At the rMS-RPBEl level, Cd substituting for Mg in MgLaPt2Al2 [P-3m1] (1 in 6) (remark: doubtful: it includes the strain energy of another functional's geometry) shows a substitution energy of 0.54 eV. According to HSE06, the point defect Si_In in In2 Pt1 [Fm-3m, No. 225] (1 in 16) has a substitution energy of 0.56 eV. According to BEEF-vdW, the point defect Si_Cu (site 1 of 2) in enargite-type Cu3SbS4 (1 in 12) (remark: doubtful: it includes the strain energy of another functional's geometry) has a substitution energy of -0.47 eV. According to WC, the point defect Ag_Bi (site 1 of 2) in monoclinic BaBiO3 [C2/m, No. 12] (1 in 6) (remark: doubtful: it includes the strain energy of another functional's geometry) has a substitution energy of 2.84 eV. According to PET-MAD-S 1.6 (machine-learned potential), Cu substituting for Pd in L11 PdAg [R-3m] (1 in 16) has a substitution energy of 0.14 eV. According to r²SCAN+rVV10, Nb substituting for W (next to 5 S and 1 Te) in a sheet of W2S3Te (1 in 12) has a substitution energy of -0.91 eV. According to PBEsol, Ge substituting for Ga in HfTaGaC [P-3m1] (1 in 8) has a substitution energy of -0.20 eV. According to PBEsol, Mo substituting for W (next to 4 Ta and 4 W) in Ta2W5 [R-3m] (1 in 20) has a substitution energy of -0.10 eV.